gas-phase dissociative electron attachment e⁻ + B(iPr)3 → B(iPr)2 + iPr⁻ by ωB97M-V//ωB97X-D3(BJ) (remark: not checked against measurements) -> thermochemical threshold energy at 0 K 4.45 eV
gas-phase dissociative electron attachment e⁻ + Si(OMe)3(Me-amd) → Si(OMe)3 + Me-amd⁻, Me-amd: N,N'-dimethylacetamidinato by ωB97M-V//ωB97X-D3(BJ) (remark: not checked against measurements) -> thermochemical threshold energy at 0 K 2.83 eV
gas-phase dissociative ionization e⁻ + W(CO)5(PMe3) → W(CO)4(PMe3) + CO⁺ + 2 e⁻ by PBE0-D3(BJ)//ωB97X-D3(BJ) (remark: not checked against measurements) -> thermochemical threshold energy at 0 K 16.09 eV
gas-phase dissociative ionization e⁻ + W(CO)5(PMe3) → W(CO)5⁺ + PMe3 + 2 e⁻ by B2GP-PLYP-D3(BJ)//ωB97X-D3(BJ) (remark: not checked against measurements) -> thermochemical threshold energy at 0 K 10.95 eV
gas-phase dissociative ionization e⁻ + SeH(OSiMe3) → SeH⁺ + OSiMe3 + 2 e⁻ by CCSD(T)//ωB97X-D3(BJ) (remark: not checked against measurements) -> thermochemical threshold energy at 0 K 12.49 eV
gas-phase Y(NCO)2⁺ production via e⁻ + Y(NCO)3 → Y(NCO)2⁺ + NCO + 2e⁻ by ωB97M-V//ωB97X-D3(BJ) (remark: not checked against measurements) -> thermochemical threshold energy at 0 K 11.65 eV
gas-phase dissociative electron attachment e⁻ + SbCl2(NEtMe) → SbCl2 + NEtMe⁻ by CCSD(T)//ωB97X-D3(BJ) (remark: not checked against measurements) -> thermochemical threshold energy at 0 K 1.84 eV
reaction W(CO)3(PH3)(g) + e⁻ → W(CO)3⁻(g) + PH3(g) by CCSD(T)//ωB97X-D3(BJ) (remark: not checked against measurements) -> thermochemical threshold energy at 0 K -0.36 eV
gas-phase dissociative ionization e⁻ + GaCl3(NCMe) → GaCl2(NCMe)⁺ + Cl + 2 e⁻, NCMe: acetonitrile by CCSD(T)//ωB97X-D3(BJ) (remark: not checked against measurements) -> thermochemical threshold energy at 0 K 10.78 eV
[M − Me-amd]⁺ EI channel of gas-phase Pd(OH)(Me-amd), e⁻ + Pd(OH)(Me-amd) → Pd(OH)⁺ + Me-amd + 2 e⁻, Me-amd: N,N'-dimethylacetamidinato by r2SCAN-D4//ωB97X-D3(BJ) (remark: not checked against measurements) -> thermochemical threshold energy at 0 K 11.70 eV
gas-phase ion-pair formation e⁻ + Zr(SiMe3)(OMe)3 → Zr(OMe)3⁺ + SiMe3⁻ + e⁻ by r2SCAN-D4//ωB97X-D3(BJ) (remark: not checked against measurements) -> thermochemical threshold energy at 0 K 7.50 eV
gas-phase ion-pair formation e⁻ + V(SMe)4 → V(SMe)3⁺ (rearranged) + SMe⁻ + e⁻ by B2GP-PLYP-D3(BJ)//ωB97X-D3(BJ) (remark: not checked against measurements; spin-contaminated) -> thermochemical threshold energy at 0 K 8.47 eV
gas-phase dissociative ionization e⁻ + MoCl(NCMe)2 → MoCl(NCMe)⁺ + MeCN + 2 e⁻, NCMe: acetonitrile by B2GP-PLYP-D3(BJ)//ωB97X-D3(BJ) (remark: not checked against measurements) -> thermochemical threshold energy at 0 K 8.92 eV
dissociative electron ionisation of isolated GeCl4(NH3) (products: GeCl4, NH3⁺, 2 e⁻) by CCSD(T)//ωB97X-D3(BJ) (remark: not checked against measurements) -> thermochemical threshold energy at 0 K 10.24 eV
gas-phase dissociative ionization e⁻ + TeMePh → TeMe⁺ + Ph + 2 e⁻ by r2SCAN-D4//ωB97X-D3(BJ) (remark: not checked against measurements) -> thermochemical threshold energy at 0 K 10.80 eV
EI fragmentation channel e⁻ + Si(t-C4H9)Cl3 → SiCl3⁺ + t-C4H9 + 2 e⁻ in the gas phase by CCSD(T)//ωB97X-D3(BJ) (remark: not checked against measurements) -> thermochemical threshold energy at 0 K 11.59 eV
gas-phase dissociative ionization e⁻ + TeH(OtBu) → TeH + OtBu⁺ (rearranged) + 2 e⁻ by PBE0-D3(BJ)//ωB97X-D3(BJ) (remark: not checked against measurements) -> thermochemical threshold energy at 0 K 7.89 eV
the gas-phase dissociative electron attachment e⁻ + LaPhCl2 → LaPhCl + Cl⁻ by r2SCAN-D4//ωB97X-D3(BJ) (remark: not checked against measurements) -> thermochemical threshold energy at 0 K 1.73 eV
gas-phase dissociative electron attachment e⁻ + CrO2(OEt)2 → CrO2(OEt)⁻ + OEt by B2GP-PLYP-D3(BJ)//ωB97X-D3(BJ) (remark: not checked against measurements; the double hybrid and the other functionals disagree; a structure keeps a stray imaginary mode) -> thermochemical threshold energy at 0 K 2.24 eV
electron-impact ion-pair formation from gas-phase HfCl3(NCO) yielding HfCl3⁺ and NCO⁻ by CCSD(T)//ωB97X-D3(BJ) (remark: not checked against measurements) -> thermochemical threshold energy at 0 K 9.67 eV
the gas-phase dissociative ionization e⁻ + YH(OiPr)2 → YH(OiPr)⁺ + OiPr + 2 e⁻ by PBE0-D3(BJ)//ωB97X-D3(BJ) (remark: not checked against measurements) -> thermochemical threshold energy at 0 K 10.41 eV
gas-phase dissociative ionization e⁻ + NbCl5(NCMe) → NbCl5 + MeCN⁺ + 2 e⁻, NCMe: acetonitrile by ωB97M-V//ωB97X-D3(BJ) (remark: not checked against measurements) -> thermochemical threshold energy at 0 K 12.61 eV
gas-phase dissociative electron attachment e⁻ + CoCp(vtms) → Co(vtms)⁻ + Cp, vtms: vinyltrimethylsilane by r2SCAN-D4//ωB97X-D3(BJ) (remark: not checked against measurements; a ground state's spin is unsure) -> thermochemical threshold energy at 0 K 3.32 eV
the gas-phase dissociative electron attachment e⁻ + CoCp(NCMe) → CoCp⁻ + MeCN, NCMe: acetonitrile by PBE0-D3(BJ)//ωB97X-D3(BJ) (remark: not checked against measurements; a ground state's spin is unsure; a structure keeps a stray imaginary mode) -> thermochemical threshold energy at 0 K 0.76 eV
gas-phase dissociative electron attachment e⁻ + SiMe3(hfac) → SiMe2(hfac) + CH3⁻, hfac: hexafluoroacetylacetonato by PBE0-D3(BJ)//ωB97X-D3(BJ) (remark: not checked against measurements) -> thermochemical threshold energy at 0 K 1.44 eV
gas-phase ion-pair formation e⁻ + ZnCl(NMe2) → ZnCl⁻ + NMe2⁺ (rearranged) + e⁻ by r2SCAN-D4//ωB97X-D3(BJ) (remark: not checked against measurements) -> thermochemical threshold energy at 0 K 6.56 eV
gas-phase dissociative ionization e⁻ + Zr(NMe2) → Zr + NMe2⁺ (rearranged) + 2 e⁻ by PBE0-D3(BJ)//ωB97X-D3(BJ) (remark: not checked against measurements; a ground state's spin is unsure; an atom's spin-orbit lowering may be too small) -> thermochemical threshold energy at 0 K 9.39 eV
gas-phase dissociative ionization e⁻ + ZrF3(NMe2) → ZrF3 + NMe2⁺ (rearranged) + 2 e⁻ by r2SCAN-D4//ωB97X-D3(BJ) (remark: not checked against measurements) -> thermochemical threshold energy at 0 K 9.67 eV
gas-phase dissociative ionization e⁻ + PMe2(NiPr2) → PMe2 + NiPr2⁺ (rearranged) + 2 e⁻ by PBE0-D3(BJ)//ωB97X-D3(BJ) (remark: not checked against measurements) -> thermochemical threshold energy at 0 K 7.42 eV
gas-phase dissociative ionization e⁻ + MgPhCl → MgPh⁺ + Cl + 2 e⁻ by ωB97M-V//ωB97X-D3(BJ) (remark: not checked against measurements) -> thermochemical threshold energy at 0 K 11.42 eV
the gas-phase dissociative ionization e⁻ + CrO2H(NMe2) → CrO2H⁺ (rearranged) + NMe2 + 2 e⁻ by B2GP-PLYP-D3(BJ)//ωB97X-D3(BJ) (remark: not checked against measurements; the double hybrid and the other functionals disagree; spin-contaminated) -> thermochemical threshold energy at 0 K 12.35 eV
gas-phase dissociative electron attachment e⁻ + Co(acac)(C4H6) → Co(C4H6) + acac⁻, acac: acetylacetonato, ligand: butadiene by B2GP-PLYP-D3(BJ)//ωB97X-D3(BJ) (remark: not checked against measurements; a ground state's spin is unsure) -> thermochemical threshold energy at 0 K 1.64 eV